Ta-Mn-Ru-Ga compound TaMnRuGa (F-43m), (110)-oriented surface, 8.5 Å thick / LDA (remark: doubtful: it includes the strain energy of another functional's geometry) / surface energy: 2.6 J/m²
Sr-Au-Cu-Ga compound Sr2Au3CuGa4 (C222), Hg-for-Ga substitution (site 1 of 3), 1-in-12 replacement / HSE06 (remark: doubtful: it includes the strain energy of another functional's geometry) / substitution energy: 0.4 eV
MnFeSi2 (manganese iron silicide) (P4/mmm), neutral antisite Fe on the Mn sublattice, supercell of 32 atoms / HSE06 (remark: doubtful: a missing or small moment may come from starting with too little spin, or none) / density of states within about 0.4 eV of the Fermi level: 0.421 states/eV per atom
GaAl2As3 (Pmn21) / MS2 / calculated smallest direct gap: 1.645 eV
In2BiSbTe6, neutral antisite In on the Te sublattice (site 4 of 6) in a sheet, supercell of 20 atoms / LDA / calculated gap between filled and empty levels: 0.000 eV
Y6As5Bi(010) (C2/m), 6.2 Å thick / HSE06 (remark: doubtful: it includes the strain energy of another functional's geometry) / surface energy: 1.6 J/m²
MgZn3Te4, (11-20) film, about 11 Å thick, with Se for the outermost Te / r2SCAN / calculated smallest direct gap: 2.517 eV
NaBa2O6I (Fm-3m) / HSEsol / calculated band gap: 4.7 eV
Ni2VTiSi3Ge (C2/m) / N12 (remark: doubtful: it includes the strain energy of another functional's geometry) / energy of mixing from TiVNi2Si4 and TiVNi2Ge4 in the I4/mmm structure: 5.405 meV/atom
α-Pd3Nb, Au-for-Pd substitution (site 1 of 2), 1-in-27 replacement / MS-PBEl (remark: doubtful: it includes the strain energy of another functional's geometry) / substitution energy: 0.3 eV
Zn3Be2SSe4(100) (I-4m2), 7.6 Å thick / r2SCAN / surface energy: 0.4 J/m²
TaW3S7Te (P3m1), I substituting for S (site 4 of 7), 1 in 28 / r2SCAN+rVV10 / density of states within about 0.4 eV of the Fermi level: 0.272 states/eV per atom